Computed values

HSE06 gives an N vacancy near the interface of pseudomorphic Al0.5Ga0.5N on GaN(0001) (in Al0.5Ga0.5N, 6.1 Å from interface 1 (GaN (0001), Ga face, against Al0.5Ga0.5N), 2 Al + 2 Ga neighbours) (remark: one site in one model; a metastable level; this method missed its lab check) a +3/+2 CTL relative to the GaN VBM of 0.59 eV, an energy from the +3/+2 defect transition level up to the GaN CBM of 2.62 eV, a +3/+2 CTL relative to the Al0.5Ga0.5N VBM of 0.82 eV, an energy from the +3/+2 defect transition level up to the Al0.5Ga0.5N CBM of 3.32 eV, a +2/+1 CTL relative to the GaN VBM of 0.51 eV and an energy from the +2/+1 defect transition level up to the GaN CBM of 2.70 eV.

HSE06 predicts that O-vacancy defect near the interface between Al2SiO5 and GaN(0001) (2.6 Å deep in a-Al2SiO5 on Ga-face GaN (0001), interface 1, 2 Si neighbours) (remark: one site in one model; a nearby site is lower; a lower state of another sort isn't counted; includes a wider rearrangement of the stack; not converged with the cell's size; a lower structure may be missing; this method missed its lab check) has a +2/0 CTL relative to the GaN VBM of 2.38 eV, an energy from the +2/0 defect transition level up to the GaN CBM of 0.83 eV, a (+2/0) charge transition level above the a-Al2SiO5 VBM of 3.21 eV and a (+2/0) charge transition level below the CBM of amorphous Al2SiO5 of 2.51 eV.

HSE06 predicts that interstitial H in the near-interface region of the SiO2/GaN(1-100) system (3.5 Å from interface 2 in a-SiO2, bonded to 1 O for q = +1 and to 1 Si for q = -1) (remark: one site in one model; its depth differs with its charge; this method missed its lab check) has a +1/-1 CTL relative to the GaN VBM of 3.00 eV, an energy from the +1/-1 defect transition level up to the GaN CBM of 0.21 eV, a (+1/-1) charge transition level above the a-SiO2 VBM of 4.16 eV and a (+1/-1) charge transition level below the CBM of amorphous SiO2 of 3.31 eV.

TASK gives a V_O–H complex near the HfO2/GaN(0001) interface (a-HfO2/GaN(0001) Ga-face, interface 1, 0.8 Å into the a-HfO2) (remark: one site in one model; a metastable level in HSE06; includes a wider rearrangement of the stack; the same calculation in HSE06 missed its lab check) a 0/-1 CTL relative to the GaN VBM of 2.26 eV.

HSE06 predicts that the Ga_Al defect near the Al2O3-on-GaN(0001) interface (1.1 Å into amorphous Al2O3 from interface 2 (N face, (000-1), of GaN), site bonded to 1 N + 4 O) (remark: one site in one model; one charge is only metastable; this method missed its lab check) has a +1/0 CTL relative to the GaN VBM of -0.03 eV, an energy from the +1/0 defect transition level up to the GaN CBM of 3.24 eV, a (+1/0) charge transition level above the a-Al2O3 VBM of 1.30 eV and a (+1/0) charge transition level below the CBM of amorphous Al2O3 of 4.14 eV.

TASK predicts that Si on Ga's site near the interface of Si3N4 on the polar faces of GaN (0.8 Å into the GaN from interface 1, the Ga face, (0001), of GaN against Si3N4) (remark: one site in one model; one charge is only metastable; the same calculation in HSE06 missed its lab check) has a +1/0 CTL relative to the GaN VBM of 3.39 eV and a 0/-1 CTL relative to the GaN VBM of 3.45 eV.

TASK gives a Ga vacancy near the interface of pseudomorphic Al0.25Ga0.75N on GaN(0001) (1.6 Å into the GaN from interface 2, the N face, (000-1), of GaN against Al0.25Ga0.75N, at a site bonded to 4 N) (remark: one site in one model; the defect moves or rebonds away from this site; the same calculation in HSE06 missed its lab check) a +3/0 CTL relative to the GaN VBM of 0.13 eV.